β-FeB, (001) facet, film thickness 4.0 Å by DFT-PBE (remark: doubtful: it includes the strain energy of another functional's geometry) → surface energy σ 2.56 J m-2
Al₂FeMn in #123, (110) facet, film thickness 8.1 Å by DFT-PBEsol → surface energy σ 2.23 J m-2
C16 NiZr₂, (101) facet, film thickness 8.2 Å by EAM (force field) → surface energy σ 1.90 J m-2
Ta₂O₅ in #59, (010) facet, film thickness 19.5 Å by DFT-PBE → surface energy σ 0.68 J m-2
Rh3Ni2 in C2/m, (100) surface, 11.3 Å film by DFT-PBE → surface energy σ 2.13 J m-2
wurtzite AlP in #186, (112̄0) facet, film thickness 3.9 Å by PBEsol+D3(BJ) (remark: doubtful: it includes the strain energy of another functional's geometry) → surface energy σ 1.01 J m-2
chalcopyrite AgGaS2 in I-42d, (110) surface, 4.0 Å film by DFT-PBE (remark: doubtful: it includes the strain energy of another functional's geometry) → surface energy σ 0.26 J m-2
CdSe in Fm-3m, (001) surface, 8.6 Å film by DFT (LDA) (remark: doubtful: it includes the strain energy of another functional's geometry) → surface energy σ 0.45 J m-2